DFT-PBEsol gives germanium carbide in P3m1 (at p = 20 GPa) (remark: without LO-TO splitting) a maximum zone-center phonon frequency (no LO-TO splitting) of 869 cm^-1. SevenNet-0 (machine-learned potential) predicts that V10FeCo in I4/mmm (remark: without LO-TO splitting) has a maximum zone-center phonon frequency (no LO-TO splitting) of 228 cm^-1. Stillinger-Weber (force field) predicts that ordered Cd0.875Zn0.125Se0.125Te0.875 in R3m (remark: without LO-TO splitting) has a maximum zone-center phonon frequency (no LO-TO splitting) of 261 cm^-1. MACE-MPA-0 (machine-learned potential) predicts that Cd3Al2Se6 in R3 (remark: without LO-TO splitting) has a maximum zone-center phonon frequency (no LO-TO splitting) of 339 cm^-1. PET-OMat-S (machine-learned potential) gives Mg3Cu4In in I4/mmm (remark: without LO-TO splitting) a maximum zone-center phonon frequency (no LO-TO splitting) of 283 cm^-1. MACE-MPA-0 (machine-learned potential) predicts that LiTiPb2O6 in I4/m (remark: without LO-TO splitting) has a maximum zone-center phonon frequency (no LO-TO splitting) of 685 cm^-1. PET-OMat-S (machine-learned potential) gives Co2AgCu in P4mm (remark: without LO-TO splitting) a maximum zone-center phonon frequency (no LO-TO splitting) of 254 cm^-1. PET-MAD-S 1.6+D3(BJ) (machine-learned potential) predicts that C12H4I4O2S4 in P-1 (at 3 GPa) (remark: without LO-TO splitting) has a maximum zone-center phonon frequency (no LO-TO splitting) of 3224 cm^-1. MACE-MPA-0 (machine-learned potential) predicts that Hg4S3Se in P-4m2 (remark: without LO-TO splitting) has a maximum zone-center phonon frequency (no LO-TO splitting) of 239 cm^-1. hybrid DFT (HSE06) gives Cu9Hg2Ge in P4/mmm (remark: without LO-TO splitting) a maximum zone-center phonon frequency (no LO-TO splitting) of 204 cm^-1. DFT-PBEsol gives TlYbSe2 in P6_3/mmc (remark: without LO-TO splitting) a maximum zone-center phonon frequency (no LO-TO splitting) of 195 cm^-1. DFT-PBEsol gives K2Cu in P6/mmm (remark: without LO-TO splitting) a maximum zone-center phonon frequency (no LO-TO splitting) of 133 cm^-1. DFT-PBEsol predicts that ordered Mg0.25Hg0.75Se0.5Te0.5 in Cmmm (remark: without LO-TO splitting) has a maximum zone-center phonon frequency (no LO-TO splitting) of 218 cm^-1. BEEF-vdW gives NaAuSe in Cmcm (remark: without LO-TO splitting) a maximum zone-center phonon frequency (no LO-TO splitting) of 216 cm^-1. PET-OMat-S (machine-learned potential) gives TiNi3 in I4/mmm (remark: without LO-TO splitting) a maximum zone-center phonon frequency (no LO-TO splitting) of 252 cm^-1. PET-OMat-S (machine-learned potential) gives Sr2IrPtSi2 in P-4m2 (remark: without LO-TO splitting) a maximum zone-center phonon frequency (no LO-TO splitting) of 360 cm^-1. MACE-MPA-0 (machine-learned potential) gives Mg2ZnSnO4 in C2/m (remark: without LO-TO splitting) a maximum zone-center phonon frequency (no LO-TO splitting) of 484 cm^-1. PBEsol+D3(BJ)-ATM predicts that Sr3Ta2TiO9 in P-3m1 (remark: without LO-TO splitting) has a maximum zone-center phonon frequency (no LO-TO splitting) of 792 cm^-1. GFN1-xTB (tight binding) gives ReNb2WSe8 in P-6m2 (remark: without LO-TO splitting) a maximum zone-center phonon frequency (no LO-TO splitting) of 296 cm^-1. SevenNet-l3i5 (machine-learned potential) predicts that Ge5SnS5Te in P3m1 (remark: without LO-TO splitting) has a maximum zone-center phonon frequency (no LO-TO splitting) of 311 cm^-1. PET-MAD-S 1.6+D3(BJ) (machine-learned potential) gives ScNbF8 in Amm2 (remark: without LO-TO splitting) a maximum zone-center phonon frequency (no LO-TO splitting) of 721 cm^-1. DFT-PBEsol predicts that V7Cu in I4/mmm (remark: without LO-TO splitting) has a maximum zone-center phonon frequency (no LO-TO splitting) of 305 cm^-1. SevenNet-l3i5 (machine-learned potential) gives In2CN2O2 in P-3m1 (remark: without LO-TO splitting) a maximum zone-center phonon frequency (no LO-TO splitting) of 2109 cm^-1. rVV10 predicts that C24H20O4 in P21/c (remark: without LO-TO splitting) has a maximum zone-center phonon frequency (no LO-TO splitting) of 3175 cm^-1. BEEF-vdW gives Mg3Cd2ZnS6 in P-4m2 (remark: without LO-TO splitting) a maximum zone-center phonon frequency (no LO-TO splitting) of 392 cm^-1. PET-OMat-S (machine-learned potential) gives Sr3Rh7Cu2 in R-3m (remark: without LO-TO splitting) a maximum zone-center phonon frequency (no LO-TO splitting) of 252 cm^-1. PET-OMat-S (machine-learned potential) gives In3Al2N3P2 in Cm (remark: without LO-TO splitting) a maximum zone-center phonon frequency (no LO-TO splitting) of 648 cm^-1. PET-MAD-S 1.6 (machine-learned potential) gives Mg5ZnSe3Te3 in P3m1 (remark: without LO-TO splitting) a maximum zone-center phonon frequency (no LO-TO splitting) of 320 cm^-1. SevenNet-l3i5 (machine-learned potential) predicts that KAu2PSe4 in I222 (remark: without LO-TO splitting) has a maximum zone-center phonon frequency (no LO-TO splitting) of 346 cm^-1. MACE-MPA-0 (machine-learned potential) predicts that Cs2NiTe2 in C2/m (remark: without LO-TO splitting) has a maximum zone-center phonon frequency (no LO-TO splitting) of 219 cm^-1. PET-OMat-S (machine-learned potential) predicts that Sr2BiI in P4/mmm (remark: without LO-TO splitting) has a maximum zone-center phonon frequency (no LO-TO splitting) of 118 cm^-1. DFT (LDA) gives Hg3ZnSe2Te2 in R3m (remark: without LO-TO splitting) a maximum zone-center phonon frequency (no LO-TO splitting) of 213 cm^-1.